First-principles data

Compound; Symmetry; Method; Remark; Result
Ca₂Pd₃GaGe₄; P4̄m2; DFT (r2SCAN); -; "B/G ratio 5.35; transverse elastic wave velocity v_t 1.60 km/s; mean sound speed 1.82 km/s; Debye characteristic temperature 203 K"
TiCo₂Pt; P4/mmm; DFT (r2SCAN); metallic, and in good metals electrons carry most of the heat; "B/G ratio 1.83; longitudinal wave speed c_L 5.44 km/s; transverse elastic wave velocity v_t 3.06 km/s; mean sound speed 3.41 km/s; Debye characteristic temperature 432 K; κ_L,min 1.2 W/m·K"
Nb₆Cr₅Al; Immm; DFT (r2SCAN); -; B/G ratio 3.08
IrMoSe₄; P1; r2SCAN+rVV10; -; "B/G ratio 1.84; longitudinal wave speed c_L 3.25 km/s; transverse elastic wave velocity v_t 1.82 km/s; mean sound speed 2.03 km/s; Debye characteristic temperature 217 K; κ_L,min 0.50 W/m·K"